Calculated properties

Task: estimate the rev-vdW-DF2 result for In_4 on clean Ge(100)-p(2×2) with buckled dimers (prior to any reaction with the substrate) (remark: the same calculation in r2SCAN+rVV10 missed its lab check; may include a change of the surface itself).
Answer: energy change on going from the flat-lying to the heaped or upright form 1.03 eV

Q: What does RPBE give for a supported Sb_3 cluster on bare NiAl(110) (prior to any reaction with the substrate) (remark: the same calculation in r2SCAN+rVV10 missed its lab check)?
A: The energy change on going from the flat-lying to the heaped or upright form is 1.50 eV.

Q: What does r²SCAN+rVV10 give for a 5-atom Cu cluster on the bare m-WO3(001) surface (prior to any reaction with the substrate) (remark: this method missed its lab check; the flat form isn't level)?
A: The energy change on going from the flat-lying to the heaped or upright form is -0.26 eV.

Q: What does rev-vdW-DF2 give for a 4-atom Mg cluster on bare rutile TiO2(110) (unreacted with the surface) (remark: the same calculation in r2SCAN+rVV10 missed its lab check; depends on the slab's thickness)?
A: The energy change on going from the flat-lying to the heaped or upright form is 0.75 eV.

Q: What does rev-vdW-DF2 give for a cluster of 4 aluminum atoms on hydroxylated monoclinic HfO2(-111) with 2.3 terminal OH per nm² and 2.3 bridging OH per nm² (prior to any reaction with the substrate) (remark: the same calculation in r2SCAN+rVV10 missed its lab check; the flat form isn't level)?
A: The energy change on going from the flat-lying to the heaped or upright form is -0.08 eV.

Task: estimate the PBEsol result for In_6 on clean Si(100)-p(2×2) with buckled dimers (prior to any reaction with the substrate) (remark: the same calculation in r2SCAN+rVV10 missed its lab check; the flat form isn't level).
Answer: energy change on going from the flat-lying to the heaped or upright form 1.15 eV

Q: What does PBEsol give for a supported Re_6 cluster on bare GaN(10-10) (prior to any reaction with the substrate) (remark: the same calculation in r2SCAN+rVV10 missed its lab check; a larger cell may hold a lower, longer shape; rests on an intact structure that is metastable against reacting with the surface; the flat form isn't level)?
A: The energy change on going from the flat-lying to the heaped or upright form is 0.38 eV.

Q: What does HSE06+D3(BJ)//r²SCAN+rVV10 give for Ni_2 cluster supported on a MoTe2 monolayer (prior to any reaction with the substrate) (remark: the same calculation in r2SCAN+rVV10 missed its lab check; an atom lies within the surface; rests on an intact structure that is metastable against reacting with the surface; the flat form isn't level)?
A: The energy change on going from the flat-lying to the heaped or upright form is 0.05 eV.